Calculated properties

* hexagonal LiZnSb (P6_3mc), at a pressure of 1.5 GPa: GGA-PBE average volume per atom 20.2 Å3/atom
* platinum iridium germanide PtIrGe2 (Pmc2_1): TPSS average volume per atom 16.0 Å3/atom
* CoZn5O6 (Cm): rigid-ion Morse (force field) (remark: not the ground state) average volume per atom 11.7 Å3/atom
* Hg2 Se1 Te3 Zn2 (Pm), -2% (001) biaxial strain: PET-OMAD-S (machine-learned potential) average volume per atom 28.9 Å3/atom